Relaxed structures from a DFT study of interstitial W in Zn2SnO4 (P4122)

They can include metastable forms and reference structures, such as a clean host or a free molecule. Learned potentials proposed many of the starting structures, and made any amorphous part.

A periodic cell (O64Sn16WZn32, charge +2), relaxed in r2SCAN with forces of up to 0.23 eV/Å left:
113
Lattice="6.133 6.133 -8.6148 6.133 -6.133 -8.6148 -6.133 6.133 -8.6148" pbc="T T T"
Zn 4.844 6.118 -23.683
O 6.12 4.54 -23.6
O 4.561 3.18 -21.583
O 4.607 5.999 -21.617
Sn 3.07 4.683 -21.517
Zn 6.163 4.701 -21.525
O 7.731 3.21 -21.422
Zn 4.638 7.546 -20.569
O 2.909 4.584 -19.456
Sn 7.648 3.142 -19.371
O 6.206 4.561 -19.398
O 2.872 1.607 -19.282
O 9.036 1.583 -19.286
O 3.061 7.89 -19.304
O 6.138 1.615 -19.125
Zn 4.559 4.63 -18.321
O 1.511 0.055 -17.269
O 7.744 2.888 -17.269
O 1.517 2.993 -17.299
O 1.554 6.214 -17.333
O 1.569 9.071 -17.339
O 7.702 0.16 -17.183
Sn 2.912 1.488 -17.192
W 6.126 1.508 -17.19
Sn 9.318 1.457 -17.201
O 4.555 6.217 -17.166
Sn 3.039 7.574 -17.223
O 10.734 0.037 -17.144
O 4.531 0.256 -17.147
O 4.53 2.903 -17.14
Zn 1.508 4.642 -16.156
Zn 1.558 10.688 -16.162
O 6.126 1.657 -15.264
O 3.188 7.744 -15.161
O -0.03 1.588 -15.089
O 3.207 1.617 -15.102
O 9.391 1.584 -15.116
Zn -1.378 6.154 -15.07
Zn 4.744 6.174 -15.073
O -0.033 7.681 -15.126
Sn -1.388 9.18 -15.051
O 9.416 -1.57 -14.958
O 3.207 -1.541 -14.973
Zn 4.598 0.061 -14.968
Sn -1.405 3.08 -15.027
Sn 4.606 3.168 -15.036
O -0.065 4.599 -14.987
O 3.144 4.624 -14.983
O 6.043 4.587 -15.035
Zn 7.793 1.583 -13.95
Zn 1.554 7.718 -13.994
Zn 1.546 1.595 -13.921
O 4.591 -2.857 -12.993
O 4.593 -0.02 -12.975
O 4.523 3.243 -12.988
O 4.537 6.133 -12.995
O 7.66 -2.874 -12.86
Sn 3.064 -1.388 -12.889
Zn 6.122 -1.341 -12.87
O 7.701 -0.05 -12.886
O 7.661 3.232 -12.88
O -1.576 3.251 -12.904
Zn 0.001 4.809 -12.946
Sn 3.048 4.765 -12.907
Zn 6.097 4.813 -12.922
O -1.571 6.079 -12.94
O 1.557 -0.031 -12.811
O 1.539 3.282 -12.798
O 1.522 6.128 -12.798
Zn 4.573 1.597 -11.824
Zn -1.679 7.685 -11.85
O -3.277 4.587 -10.911
Sn 7.524 -3.042 -10.771
O 2.97 -1.538 -10.82
O 6.172 -1.537 -10.821
Zn 7.484 -0.001 -10.77
Sn 7.503 3.096 -10.798
O 2.922 4.616 -10.817
O 6.152 4.601 -10.85
Zn 1.488 6.158 -10.776
O 6.156 -4.539 -10.693
Zn 1.362 0.032 -10.746
O 2.94 1.581 -10.669
O 6.202 1.559 -10.732
O 0.022 1.654 -10.691
Sn 1.503 3.071 -10.745
Zn -1.692 3.515 -10.56
O 0.054 4.571 -10.6
Zn 4.6 4.562 -9.665
Zn 4.605 -1.521 -9.65
O 1.565 0.069 -8.673
O 1.597 2.954 -8.671
Zn -0.531 4.79 -8.71
Zn 6.12 -4.726 -8.599
Zn 0.011 1.359 -8.578
Sn 3.083 1.431 -8.587
Zn 6.13 1.414 -8.616
O -1.558 2.976 -8.552
O 4.596 -3.172 -8.499
O 4.586 0.077 -8.533
O 4.566 2.932 -8.513
Zn 1.552 -1.506 -7.505
Zn 1.751 4.532 -7.458
O -0.129 4.651 -6.699
O -0.065 1.606 -6.517
O 3.215 1.588 -6.518
O 3.209 -1.575 -6.387
Sn -1.461 3.065 -6.421
Zn 1.556 1.603 -5.391
Sn 2.995 -1.37 -4.359
O 1.517 -0.001 -4.263
Zn -1.553 1.596 -3.235
Zn 1.334 0.029 -2.151

A periodic cell (O160Sn40WZn80, charge +4, atomic moments summing to 1.9 μB), relaxed in r2SCAN:
281
Lattice="6.133 12.266 -8.6148 6.133 12.266 8.6148 12.266 -6.133 -8.6148" pbc="T T T"
Zn 17.027 6.133 -15.083
O 18.346 7.709 -15.146
O 16.829 3.214 -13.013
O 16.839 6.082 -12.988
O 16.802 9.341 -13.005
Sn 15.339 4.708 -12.93
O 13.827 6.089 -12.854
Zn 18.394 10.899 -12.922
O 19.974 9.347 -12.835
O 13.808 9.38 -12.831
Zn 16.866 7.687 -11.861
O 15.193 4.567 -10.86
O 15.186 10.722 -10.853
Zn 13.649 0.022 -10.78
Sn 13.702 3.077 -10.773
O 12.32 4.588 -10.837
Zn 13.652 6.123 -10.774
Sn 13.779 9.177 -10.786
Sn 19.832 9.197 -10.762
O 18.46 10.698 -10.835
Zn 19.773 12.269 -10.759
O 12.327 1.582 -10.717
O 15.198 1.589 -10.693
O 15.207 7.7 -10.684
O 18.458 7.7 -10.711
O 12.274 7.787 -10.726
O 18.452 13.837 -10.702
O 21.333 13.843 -10.693
Zn 10.594 9.569 -10.601
O 12.309 10.65 -10.624
Zn 10.702 4.569 -9.707
Zn 16.84 4.575 -9.704
Zn 16.883 10.674 -9.697
O 13.833 0.081 -8.684
O 13.846 2.943 -8.707
O 13.834 6.205 -8.688
O 7.722 9.052 -8.729
O 13.855 9.086 -8.706
Zn 11.745 10.842 -8.746
O 7.696 12.316 -8.663
O 19.98 12.315 -8.67
O 13.797 12.367 -8.66
O 19.984 15.185 -8.706
Zn 12.222 -4.75 -8.633
O 10.704 0.066 -8.564
Zn 12.266 1.392 -8.623
Sn 15.335 1.451 -8.623
O 10.693 6.21 -8.575
O 16.839 6.187 -8.56
Sn 9.17 7.544 -8.613
Zn 12.282 7.459 -8.598
Zn 18.411 7.495 -8.615
Sn 15.354 7.555 -8.603
O 10.713 9.079 -8.557
O 16.852 12.288 -8.566
O 10.777 12.527 -8.584
Zn 18.442 13.632 -8.608
Sn 15.431 13.689 -8.644
Sn 21.478 13.697 -8.624
W 12.267 13.809 -8.585
O 10.682 2.938 -8.543
O 16.813 9.064 -8.52
O 16.822 15.206 -8.548
Zn 7.683 4.564 -7.552
Zn 7.677 10.686 -7.551
Zn 19.969 16.832 -7.555
Zn 13.781 -1.499 -7.541
Zn 13.833 4.568 -7.544
Zn 14.025 10.661 -7.483
Zn 19.979 10.701 -7.538
O 12.134 10.765 -6.761
O 15.475 1.586 -6.55
O 9.327 7.734 -6.559
O 15.469 13.828 -6.583
O 21.615 13.841 -6.552
O 12.24 13.913 -6.585
O 9.338 -4.547 -6.541
Sn 10.829 -3.063 -6.469
Zn 10.898 0.017 -6.471
O 9.348 1.587 -6.548
O 12.211 1.58 -6.523
Sn 10.842 3.08 -6.478
Zn 10.904 6.131 -6.473
Zn 17.023 6.124 -6.462
O 6.08 7.699 -6.529
O 12.212 7.733 -6.524
O 15.463 7.736 -6.543
O 18.349 7.68 -6.523
Sn 4.701 9.202 -6.469
O 9.361 13.837 -6.532
O 18.347 13.826 -6.529
Sn 16.975 15.322 -6.473
Zn 17.034 18.369 -6.509
O 9.326 -1.573 -6.383
O 12.191 -1.556 -6.394
O 6.081 4.566 -6.409
O 9.343 4.577 -6.402
O 12.212 4.585 -6.422
O 15.475 4.566 -6.386
Sn 10.811 9.177 -6.424
Sn 17.002 9.181 -6.443
O 6.086 10.697 -6.408
O 9.366 10.713 -6.38
O 15.537 10.708 -6.353
O 18.365 10.684 -6.396
Zn 17.081 12.257 -6.441
Sn 10.759 15.413 -6.405
O 12.186 16.842 -6.401
O 15.448 16.784 -6.399
O 18.346 16.812 -6.431
O 21.609 16.827 -6.383
Zn 10.789 12.322 -6.318
Zn 7.705 1.566 -5.424
Zn 13.827 1.571 -5.394
Zn 7.66 7.693 -5.374
Zn 13.835 7.692 -5.365
Zn 7.647 13.839 -5.354
Zn 19.975 13.82 -5.394
Zn 19.969 19.948 -5.4
Zn 13.911 13.817 -5.345
Zn 6.157 -1.362 -4.407
O 10.689 -0.044 -4.363
O 4.57 3.196 -4.376
O 10.689 3.228 -4.405
O 16.821 3.213 -4.394
O 4.577 6.071 -4.355
O 10.707 6.107 -4.386
O 16.823 6.085 -4.368
O 16.819 9.333 -4.381
O 10.744 9.392 -4.39
O 16.828 12.209 -4.359
O 16.8 15.435 -4.411
O 10.667 15.472 -4.37
O 16.849 18.234 -4.447
O 10.695 18.34 -4.361
Sn 9.214 -1.423 -4.333
O 7.727 3.204 -4.253
Sn 9.217 4.731 -4.34
Sn 15.326 4.704 -4.314
Zn 6.133 4.768 -4.326
Zn 12.273 4.762 -4.315
O 7.7 6.073 -4.252
O 13.829 6.084 -4.257
Sn 9.183 10.834 -4.285
Sn 15.347 10.829 -4.283
Zn 6.128 10.891 -4.309
Zn 18.405 10.897 -4.301
O 7.707 12.213 -4.256
O 10.719 12.209 -4.338
O 13.803 12.175 -4.302
O 19.971 12.211 -4.256
Sn 15.312 16.914 -4.33
Sn 9.174 16.997 -4.276
Zn 12.252 17.039 -4.291
Zn 18.435 16.957 -4.342
O 7.683 -0.054 -4.244
O 13.815 -0.038 -4.245
O 13.84 3.212 -4.23
O 7.735 9.333 -4.228
O 19.986 9.343 -4.223
O 13.806 9.377 -4.24
Zn 12.247 10.893 -4.175
O 13.815 15.449 -4.233
O 19.979 15.477 -4.234
O 13.853 18.335 -4.242
Zn 16.909 19.765 -3.396
Zn 4.513 1.551 -3.254
Zn 10.759 1.582 -3.27
Zn 4.576 7.705 -3.243
Zn 10.715 7.688 -3.213
Zn 16.84 7.683 -3.223
Zn 10.704 13.845 -3.177
Zn 16.851 13.815 -3.219
Zn 10.7 19.969 -3.244
O 9.091 4.565 -2.252
O 15.182 16.828 -2.256
Zn 7.608 0.01 -2.228
Sn 7.637 3.107 -2.223
Sn 13.707 3.067 -2.16
O 6.221 4.538 -2.199
O 2.935 4.555 -2.238
O 12.333 4.57 -2.223
O 15.189 4.563 -2.244
Zn 13.648 6.133 -2.155
Zn 7.517 6.154 -2.167
Sn 7.563 9.2 -2.153
Sn 19.817 9.224 -2.164
O 6.197 10.701 -2.218
O 9.072 10.682 -2.232
O 12.332 10.7 -2.154
O 15.181 10.695 -2.23
O 18.455 10.719 -2.211
O 9.054 16.82 -2.223
O 12.306 16.803 -2.218
Zn 13.606 18.354 -2.163
Sn 13.649 21.472 -2.187
O 9.055 1.58 -2.08
O 6.194 7.696 -2.106
O 9.065 7.715 -2.074
O 12.326 7.703 -2.103
O 15.192 7.718 -2.071
O 18.464 7.709 -2.089
Sn 13.703 9.191 -2.144
Zn 7.506 12.264 -2.144
Zn 13.659 12.261 -2.125
O 9.056 13.838 -2.065
O 12.334 13.811 -2.102
O 15.185 13.835 -2.082
Sn 13.693 15.321 -2.149
O 12.349 19.937 -2.124
O 15.356 20.139 -2.075
O 2.928 1.596 -2.04
O 6.207 1.571 -2.02
Zn 10.747 4.6 -1.088
Zn 16.821 4.581 -1.083
Zn 4.576 4.651 -1.128
Zn 16.842 10.716 -1.075
Zn 10.699 16.831 -1.063
Zn 10.7 10.705 -1.039
O 7.679 2.883 -0.082
O 1.558 2.975 -0.078
O 7.699 6.19 -0.068
O 13.82 6.194 -0.053
O 7.714 9.054 -0.085
O 13.834 9.054 -0.076
O 7.708 12.317 -0.056
O 7.709 15.185 -0.078
O 13.843 15.191 -0.087
O 13.829 18.447 -0.106
Sn 2.957 1.482 0.022
Zn 6.127 7.524 -0.004
Zn 12.267 7.517 0
Sn 9.199 7.57 -0.002
Sn 15.321 7.562 0.005
O 13.835 12.331 -0.04
Zn 12.268 13.641 0.004
Sn 9.199 13.698 0.008
Sn 15.338 13.701 -0.004
O 10.711 18.455 0.048
Zn 12.255 19.777 -0.006
O 4.572 2.934 0.103
O 4.565 6.194 0.059
O 10.698 6.196 0.052
O 16.823 6.191 0.055
O 4.564 9.066 0.078
O 10.69 9.051 0.096
O 16.811 9.063 0.079
O 10.701 12.328 0.06
O 10.692 15.184 0.089
O 10.703 21.326 0.07
Zn 7.676 4.653 1.118
Zn 7.676 10.7 1.059
Zn 13.823 10.702 1.057
O 6.075 7.699 2.093
O 9.344 7.704 2.082
O 12.197 7.697 2.131
Sn 4.705 9.209 2.149
Zn 10.888 12.27 2.135
O 9.35 13.832 2.084
O 12.208 13.822 2.109
Zn 10.889 18.4 2.148
Zn 4.73 6.174 2.166
Sn 10.827 9.187 2.159
O 6.083 10.703 2.21
O 9.346 10.675 2.227
O 12.194 10.691 2.189
Sn 10.842 15.331 2.157
O 9.353 16.813 2.242
O 3.159 4.582 2.252
Zn 7.684 7.685 3.221
Zn 7.692 13.849 3.217
O 10.7 9.352 4.299
Zn 6.109 10.906 4.301
Sn 9.143 10.866 4.252
O 10.714 12.178 4.282
Sn 9.204 16.972 4.305
O 7.693 9.337 4.363
O 7.678 12.241 4.363
O 9.025 10.683 6.319
O 6.178 10.717 6.403
Zn 7.498 12.275 6.454

A periodic cell (O160Sn40WZn80, charge +6), relaxed in r2SCAN with forces of up to 0.18 eV/Å left:
281
Lattice="6.133 12.266 -8.6148 6.133 12.266 8.6148 12.266 -6.133 -8.6148" pbc="T T T"
O 18.385 7.711 -15.165
Zn 17.029 6.136 -15.08
O 16.821 3.227 -13.006
O 16.837 6.092 -12.989
O 16.824 9.335 -13.013
Sn 15.336 4.722 -12.924
Zn 18.401 10.895 -12.922
O 13.827 6.11 -12.835
O 19.982 9.341 -12.837
O 13.849 9.361 -12.826
Zn 16.855 7.686 -11.854
O 15.193 4.575 -10.854
Zn 13.636 0.052 -10.774
Sn 13.698 3.099 -10.765
O 12.321 4.614 -10.834
Zn 13.654 6.143 -10.763
Sn 13.775 9.215 -10.761
Sn 19.824 9.196 -10.76
O 18.46 10.702 -10.833
O 12.331 10.766 -10.789
O 15.185 10.751 -10.847
Zn 19.777 12.271 -10.76
O 12.323 1.603 -10.714
O 15.186 1.591 -10.685
O 15.183 7.715 -10.677
O 18.448 7.703 -10.708
O 12.21 7.893 -10.71
O 18.444 13.84 -10.676
O 21.334 13.833 -10.687
Zn 10.807 9.452 -10.263
Zn 10.709 4.56 -9.696
Zn 16.833 4.579 -9.697
Zn 16.886 10.661 -9.695
O 13.832 0.09 -8.691
O 13.848 2.954 -8.697
O 13.826 6.198 -8.686
O 7.744 9.04 -8.69
O 13.842 9.063 -8.7
O 7.758 12.325 -8.679
O 19.981 12.314 -8.672
O 10.868 12.503 -8.694
O 19.986 15.182 -8.693
Zn 12.231 -4.755 -8.629
O 10.713 0.064 -8.57
Zn 12.264 1.414 -8.617
Sn 15.332 1.463 -8.612
Sn 15.347 7.549 -8.598
Zn 18.394 7.5 -8.616
O 16.842 12.287 -8.563
Zn 18.473 13.637 -8.586
Sn 15.496 13.727 -8.638
Sn 21.484 13.694 -8.618
O 10.687 2.929 -8.535
O 10.699 6.146 -8.524
O 16.832 6.183 -8.547
Zn 12.277 7.431 -8.516
Sn 9.177 7.485 -8.539
O 16.811 9.059 -8.524
O 13.713 12.397 -8.47
W 12.361 13.634 -8.511
O 16.811 15.253 -8.542
O 10.699 8.934 -8.441
Zn 19.989 16.842 -7.554
Zn 13.774 -1.457 -7.524
Zn 7.705 4.551 -7.543
Zn 13.837 4.571 -7.516
Zn 7.677 10.677 -7.533
Zn 19.95 10.702 -7.549
Zn 13.801 10.468 -7.345
O 9.362 -4.552 -6.551
O 9.351 1.576 -6.554
O 12.26 13.864 -6.644
O 15.453 13.861 -6.607
Sn 10.85 -3.069 -6.479
Zn 10.899 0.016 -6.481
O 12.213 1.575 -6.513
O 15.48 1.586 -6.54
Sn 10.842 3.073 -6.468
Zn 17.021 6.12 -6.45
O 6.082 7.709 -6.517
O 9.325 7.689 -6.487
O 12.223 7.722 -6.46
O 15.461 7.726 -6.535
O 18.331 7.686 -6.515
Sn 4.701 9.209 -6.459
Sn 16.971 9.19 -6.453
O 9.429 13.807 -6.546
O 18.326 13.83 -6.533
O 21.608 13.849 -6.546
Sn 16.994 15.356 -6.46
Zn 17.047 18.393 -6.502
O 9.345 -1.586 -6.401
O 12.198 -1.554 -6.392
O 9.337 4.55 -6.371
O 6.09 4.588 -6.422
O 12.218 4.571 -6.39
O 15.491 4.566 -6.366
Zn 10.909 6.127 -6.416
Sn 10.809 9.175 -6.406
O 6.08 10.709 -6.411
O 9.332 10.7 -6.363
O 15.468 10.69 -6.368
O 18.343 10.691 -6.391
O 12.126 10.762 -6.422
Zn 17.046 12.255 -6.438
Sn 10.764 15.424 -6.395
O 12.192 16.821 -6.391
O 15.455 16.797 -6.389
O 18.36 16.836 -6.422
O 21.611 16.836 -6.377
Zn 10.737 12.218 -6.292
Zn 7.699 1.568 -5.468
Zn 13.829 1.577 -5.385
Zn 7.664 7.693 -5.357
Zn 19.963 13.863 -5.396
Zn 19.981 19.945 -5.405
Zn 13.842 7.673 -5.332
Zn 7.63 13.821 -5.307
Zn 14.015 13.814 -5.254
Zn 6.198 -1.429 -4.427
Sn 9.234 -1.446 -4.357
O 10.691 -0.053 -4.358
O 10.68 3.198 -4.388
O 16.848 3.21 -4.381
O 4.595 3.319 -4.448
O 4.568 6.111 -4.361
O 10.679 9.351 -4.358
O 16.841 9.351 -4.384
O 16.799 12.231 -4.378
O 16.798 15.446 -4.408
O 10.673 15.458 -4.379
O 10.696 18.334 -4.361
O 16.847 18.273 -4.439
O 7.699 -0.062 -4.311
Sn 9.22 4.702 -4.316
Zn 12.291 4.748 -4.3
Sn 15.349 4.696 -4.293
Zn 6.138 4.82 -4.348
O 10.711 6.065 -4.335
O 16.859 6.074 -4.341
Sn 9.168 10.809 -4.256
Sn 15.336 10.822 -4.285
Zn 6.118 10.89 -4.299
Zn 12.245 10.87 -4.252
Zn 18.375 10.921 -4.308
O 10.679 12.207 -4.308
O 13.812 12.188 -4.275
O 19.933 12.23 -4.259
Sn 15.326 16.936 -4.314
Sn 9.173 16.993 -4.275
Zn 12.257 17.043 -4.27
Zn 18.432 17 -4.324
O 13.817 -0.042 -4.246
O 7.708 3.171 -4.229
O 13.856 3.204 -4.214
O 7.709 6.058 -4.228
O 13.854 6.066 -4.234
O 7.694 9.332 -4.208
O 13.835 9.354 -4.226
O 7.697 12.201 -4.243
O 13.824 15.461 -4.233
O 19.97 15.496 -4.228
O 13.852 18.338 -4.245
Zn 4.114 1.735 -3.636
Zn 16.841 19.843 -3.417
Zn 10.797 1.564 -3.287
Zn 4.563 7.733 -3.227
Zn 10.709 7.681 -3.203
Zn 16.835 7.699 -3.236
Zn 10.694 13.828 -3.168
Zn 16.849 13.825 -3.208
Zn 10.713 19.966 -3.231
Zn 7.665 0.009 -2.34
O 2.957 4.536 -2.26
Sn 7.586 3.113 -2.214
O 6.193 4.534 -2.2
O 9.073 4.52 -2.222
O 15.219 4.545 -2.227
O 12.35 4.567 -2.213
Zn 13.672 6.133 -2.153
Zn 7.517 6.159 -2.161
Sn 19.813 9.262 -2.168
O 6.183 10.702 -2.202
O 9.038 10.681 -2.208
O 12.33 10.698 -2.197
O 15.185 10.697 -2.231
O 18.455 10.738 -2.233
O 9.051 16.816 -2.227
O 12.313 16.813 -2.22
O 15.183 16.829 -2.248
Sn 13.718 3.065 -2.147
O 6.177 7.685 -2.088
O 9.045 7.704 -2.067
O 12.333 7.692 -2.098
O 15.208 7.724 -2.074
O 18.488 7.736 -2.089
Sn 7.538 9.196 -2.137
Sn 13.699 9.192 -2.146
Zn 7.493 12.261 -2.132
Zn 13.644 12.257 -2.136
O 9.04 13.841 -2.064
O 12.334 13.824 -2.109
O 15.186 13.844 -2.082
Sn 13.696 15.327 -2.141
Zn 13.623 18.366 -2.149
O 12.358 19.944 -2.109
Sn 13.713 21.436 -2.128
Zn 4.586 -0.262 -2.042
O 3.011 1.513 -2.019
O 8.988 1.548 -2.023
O 15.343 20.086 -2.031
O 6.202 1.521 -1.855
Zn 10.761 4.633 -1.101
Zn 16.843 4.56 -1.065
Zn 4.572 4.681 -1.128
Zn 10.701 10.708 -1.095
Zn 16.832 10.721 -1.083
Zn 10.698 16.852 -1.087
O 7.544 2.832 -0.06
O 1.62 3.012 -0.099
O 7.697 6.185 -0.063
O 13.843 6.191 -0.06
O 7.704 9.051 -0.07
O 13.85 9.056 -0.079
O 7.7 15.184 -0.072
O 13.839 15.181 -0.079
O 13.814 18.428 -0.084
O 16.85 6.191 0.041
Zn 6.121 7.525 0.004
Zn 12.282 7.502 -0.014
Sn 9.197 7.576 -0.004
Sn 15.339 7.563 -0.007
O 7.697 12.327 -0.036
O 10.697 12.339 0.009
O 13.831 12.335 -0.047
Zn 12.27 13.645 -0.023
Sn 9.186 13.701 0
Sn 15.344 13.696 -0.009
O 10.713 18.453 0.05
Zn 12.259 19.776 0.004
Sn 2.972 1.522 0.052
O 4.702 2.852 0.12
O 4.554 6.186 0.082
O 10.697 6.205 0.058
O 4.568 9.065 0.09
O 10.688 9.065 0.067
O 16.845 9.059 0.068
O 10.679 15.189 0.054
O 10.709 21.319 0.081
Zn 13.849 10.707 1.039
Zn 7.674 10.703 1.055
Zn 7.683 4.709 1.169
Zn 10.899 12.255 2.031
O 6.082 7.694 2.104
O 9.343 7.728 2.074
O 12.222 7.708 2.103
Sn 10.85 9.192 2.109
O 9.377 13.828 2.104
O 12.167 13.827 2.117
Sn 10.842 15.381 2.086
Zn 10.898 18.423 2.14
O 3.16 4.563 2.243
Zn 4.728 6.183 2.183
Sn 4.714 9.209 2.158
O 6.106 10.698 2.24
O 9.382 10.734 2.22
O 12.201 10.722 2.183
O 9.332 16.836 2.216
Zn 7.691 7.676 3.22
Zn 7.665 13.813 3.186
O 10.719 9.357 4.207
Sn 9.159 10.784 4.242
Zn 6.125 10.88 4.322
Sn 9.184 17.042 4.27
O 7.728 9.317 4.42
O 7.746 12.219 4.406
O 7.816 15.419 4.404
O 10.697 12.181 4.531
O 9.234 10.628 6.362
O 6.25 10.694 6.434
Zn 7.437 12.286 6.461
